Calculated properties

r2SCAN+rVV10 run on bare Mo(110), inhibitor layer of thiophene (bound by thiophene → C4H4S*), 1.54 nm² cell, 0.7 molecules per nm² finished: average C-Mo distance in the surface bonds = 2.32 Å, average S-Mo distance in the surface bonds = 2.50 Å, mean fragment charge (Bader) for the largest adsorbed piece of a molecule = -1.62 e, supercell dipole moment change from the uninhibited surface, positive when the positive end points to the vacuum = 0.34 e Å
r2SCAN-D4/SMD//B3LYP-D4 run on reaction in water of the HF2⁻ anion with the silicon nitride model compound Si(NH2)F2-N(SiH3)2 to break the Si–N bond, associative pathway, 3 additional explicit waters, etchant concentration 1 mol/L (remark: this method missed its lab check; the change with temperature is unreliable; probably overstates the barrier, as another protonated group would leave first; ωB97M-V's Si-N barriers are far below those from measured etch rates) finished: decadic logarithm of the Eyring–Polanyi rate per bond in s⁻¹ at 80 °C with etchant at 1 mol dm⁻³ = 2.7
ωB97X-D3(BJ) run on gaseous OCH3⁺, singlet, rearranged, cation of: methoxy radical finished: smallest C–H separation = 1.091 Å, C–O interatomic distance = 1.245 Å
PBEsol ΔSCF on r2SCAN+rVV10 geometries run on monoclinic ZrO2(-111) hydroxylated to 4.5 bridged OH groups/nm², F atom (in ClF; bonded to Cl) of reacted ClF3 (split into ClF (on O) and 2 × F (on Zr)), areal coverage of 0.75 per square nanometer (remark: not checked against measurements; other products may be lower) finished: F 1s binding energy shift relative to the average over inequivalent F atoms bonded to Cl in gas-phase ClF3 = -4.97 eV
PBE0-D3(BJ)/SMD//B3LYP-D4 run on aqueous cleavage of the Si-O bond of SiF3-OPO(OH)2 (a cluster model of phosphosilicate glass) by HF with H3O⁺, 3 more waters included explicitly, 1 mol dm⁻³ etchant with its components already associated, proceeds associatively (remark: this method missed its lab check; the change with temperature is unreliable) finished: decadic logarithm of the Eyring–Polanyi rate per bond in s⁻¹ at 80 °C with the pre-formed etchant complex at 1 mol dm⁻³ = 8.3
r2SCAN-D4//PBE0-D3(BJ) run on gas-phase reaction GaHCl2 → GaHCl + Cl (remark: not checked against measurements) finished: bond-breaking enthalpy at 298 K = 418.0 kJ mol⁻¹
transition-state theory on r2SCAN+rVV10 run on a-HfO2 (6.7 OH/nm²), reaction O-H* + Hf(NMe2)4 → O-Hf(NMe2)3* + HNMe2 (Hf(NMe2)4 = tetrakis(dimethylamido)hafnium), A = 1.19 nm², P = 10 Pa (remark: this method missed its lab check on sticking probabilities; a lower path may exist; includes a rearrangement of the surface; one patch of a glass that a learned potential made; with estimated vibrations) finished: log10(r_net / s⁻¹) per site at 150 °C, competing reactions neglected = 4.1, log10(r_net / s⁻¹) per site at 250 °C, competing reactions neglected = 4.1, log10(r_net / s⁻¹) per site at 350 °C, competing reactions neglected = 4.0, log10(r_net / s⁻¹) per site at 450 °C, competing reactions neglected = 4.0
transition-state theory with Eckart tunneling on CCSD(T)//ωB97X-D3(BJ) run on the gas-phase silylation WF6 + SiHCl3 → W(SiCl3)F5 + HF (remark: not checked against measurements; its basis overbinds saddles with such heavy atoms, so the barrier is probably too low) finished: log10 k at 100 °C (high-pressure limit, k in cm³ molecule⁻¹ s⁻¹) = -47.1, log10 k at 200 °C (high-pressure limit, k in cm³ molecule⁻¹ s⁻¹) = -40.2, log10 k at 300 °C (high-pressure limit, k in cm³ molecule⁻¹ s⁻¹) = -35.7, log10 k at 400 °C (high-pressure limit, k in cm³ molecule⁻¹ s⁻¹) = -32.5
RPBE run on Cu (space group Fm-3m), diffusion of Cu-site Zn via Cu vacancies, path: the lowest for long-range travel finished: migration barrier E_m = 0.70 eV
hybrid DFT (HSE06) run on diamond cubic Si, substitutional Zn dopant paired with interstitial C, charge -1, spin 1/2, about C2v symmetry, nucleus: Si with 1 C at 1.80 Å and 3 Si at 2.33 to 2.46 Å, 1.8 Å from the atom with the most spin, mean of 2 alike (remark: a lower, rearranged state exists; the isotropic part lacks core polarization) finished: isotropic hyperfine interaction with the ²⁹Si nucleus = 32.8 MHz, b(²⁹Si) (A∥ = a + 2b) = -0.64 MHz
PBEsol on rescaled r2SCAN geometries run on PtSi (space group Pnma), suspended (010)-oriented film, 0.18 nm in thickness,, conduction along [001] at 300 K, thickness of 1 atomic plane (remark: not checked against measurements; as cut, the layer is separate chains rather than a bonded sheet; partly reconstructed from the ideal cut; very sensitive to the Fermi level) finished: ballistic conductance per unit width G/W = 0.897 G₀/nm, ballistic electrical conductance divided by cross-section area = 0.386 ×10¹⁵ S/m², Sharvin conductance per unit area relative to the bulk value = 0.971, σ/σ_bulk (same constant τ) = 0.381
scalar-relativistic r2SCAN run on an isolated pair of neutral He and Ba atoms, lowest electronic state found, spin-unrestricted finished: ⟨S²⟩(R = 1.4 Å) = 0.00, ⟨S²⟩(R = 1.5 Å) = 0.00, ⟨S²⟩(R = 1.6 Å) = 0.00, ⟨S²⟩(R = 1.8 Å) = 0.00, ⟨S²⟩(R = 2 Å) = 0.00, ⟨S²⟩(R = 2.2 Å) = 0.00
a collision-limit estimate on ωB97M-V//PBE0-D3(BJ) run on gas-phase reaction Fe(OAc)3 → Fe(OAc)2 + OAc (remark: not checked against measurements) finished: log10 of an upper bound on the high-pressure rate constant in s⁻¹ at 200 °C = -10.9, log10 of an upper bound on the high-pressure rate constant in s⁻¹ at 300 °C = -5.6, log10 of an upper bound on the high-pressure rate constant in s⁻¹ at 400 °C = -1.9
harmonic transition-state theory on r2SCAN+rVV10//rev-vdW-DF2 run on the reaction Rh(EtCp)(CO)* → Rh(CO)* + (EtCp)* on Rh(111) (remark: the same calculation in rev-vdW-DF2 missed its lab check on barriers; DFT didn't follow the whole path; the slab's lower magnetic state isn't used) finished: log10 k_f(200 °C) in s⁻¹ = 6.2, log10 k_f(300 °C) in s⁻¹ = 7.4, log10 k_f(400 °C) in s⁻¹ = 8.2, log10(k_rev/s⁻¹) at 300 °C, per site at unit coverages = 6.2
ωB97M-V//ωB97X-D3(BJ) run on gas-phase ion-pair formation e⁻ + GeCl3(dmae) → GeCl2(dmae)⁺ + Cl⁻ + e⁻, dmae: 2-dimethylaminoethoxo (remark: not checked against measurements) finished: thermodynamic energy threshold E_thr at 0 K = 5.84 eV
r2SCAN+rVV10 run on Ruddlesden-Popper Sr3Ti2O7, (001) film at -0.5% biaxial strain, space group I4/mmm (remark: not checked against measurements) finished: ΔE_strain relative to the unstrained structure = 7.7 meV per formula unit, mean in-plane stress σ_∥ (tension positive) = -1.7 GPa
rev-vdW-DF2//r2SCAN+rVV10 run on otherwise clean Si(001)-2×1, reaction SiH2* → SiH* + H* (decomposition of an adsorbed fragment; the group's H moves to a surface Si atom that is two bonds from its site) bridging the two atoms of one dimer (Si and Ge), 2.36 nm² cell (remark: r2SCAN+rVV10 missed its lab check on barriers; the path was followed in a higher electronic state) finished: reaction barrier = 0.93 eV, backward reaction barrier = 0.83 eV
RPBE//r2SCAN+rVV10 run on Ge(100)-(2×1) slab fully Cl-capped at the dimers, one Cl per dimer atom, etch step (*Ge)GeCl3 → *GeCl + GeCl2(g) (GeCl2 leaving; once the site has reacted with 2 HCl), A = 1.28 nm² per surface cell (remark: r2SCAN+rVV10 missed its lab check on desorption; includes the strain of a crowded layer) finished: energy of reaction with the products at infinite separation = -0.89 eV, reaction energy of the product desorption step = -0.31 eV
DFT (PBEsol) run on CsCl-type RuAl(110) / 4 atomic planes of hcp Ru(0001) / CsCl-type RuAl(110) junction, listed bottom to top, 5:10:5 surface-cell match, strain ≤ 3.2%, close-packed rows parallel (remark: the same calculation in r2SCAN missed its lab check; an idealized interface) finished: W_adh between Ru and the upper RuAl slab = 4.91 J m⁻²
DFT (r2SCAN) run on amorphous 1:1:2 indium-gallium-zinc oxide, O atom (bonded to 2 In, 1 Ga and 1 Zn at 1.86 to 2.23 Å), quenched sample no. 5, free of defects (remark: such values missed their lab check; a learned potential made the glass; the sign means little, as η is near 1) finished: ¹⁷O C_Q = 2.61 MHz, asymmetry parameter of the nuclear quadrupole interaction = 0.98
harmonic transition-state theory on rev-vdW-DF2 run on surface reaction AlH3_ads → AlH2_ads + H_ads on single-crystal Ni(111) (remark: this method missed its lab check on barriers; a reactant or product has no intact minimum; further bonds break past the saddle) finished: log10 k_f(200 °C) in s⁻¹ = 13.0, log10 k_f(300 °C) in s⁻¹ = 13.1, log10 k_f(400 °C) in s⁻¹ = 13.1, log10 γ at 300 °C, γ = reaction probability per gas-surface collision = 0.0
transition-state theory on optB88-vdW//r2SCAN+rVV10 run on bare Ru(0001), reaction RuO4 → RuO3* + O* at a full inhibitor layer of ethanethiol (bound by EtSH → C2H5S* + ½ H2; 6.3 per nm²), less one molecule per cell,, 1.57 nm² cell, gas at 10 Pa (remark: not checked against measurements; an unconfirmed saddle; its electronic state is in doubt; the inhibitors move aside, over an unknown barrier; with estimated vibrations) finished: log10(r_net / s⁻¹) per site at 150 °C, competing reactions neglected = 4.3, log10(r_net / s⁻¹) per site at 250 °C, competing reactions neglected = 4.2, log10(r_net / s⁻¹) per site at 350 °C, competing reactions neglected = 4.1
HSE06 on r2SCAN geometries run on amorphous InGaZnO4 (cooled at 270 K/ps), O atom (bonded to 2 In, 1 Ga and 1 Zn; 2.80 Å from the defect) at an O vacancy holding one H (charge -1; as H on metal; the missing O was bonded to 2 In and 2 Zn; nearest metals Zn at 1.9 Å, In at 2.0 Å, In at 2.5 Å, Zn at 2.8 Å and In at 3.5 Å) (remark: such values missed their lab check; a learned potential made the glass; metals trap two of the electrons, and in HSE06 such forms are almost never as stable as charge +1; includes a lasting rearrangement of the glass; the sign means little, as η is near 1) finished: ¹⁷O C_Q = 2.73 MHz
DFT (r2SCAN) run on TiSi (space group Pnma), migration of the H interstitial (remark: not checked against measurements) finished: 3D migration energy barrier E_m without zero-point correction = 0.85 eV, activation barrier for 3D migration including zero-point vibrational energy = 0.87 eV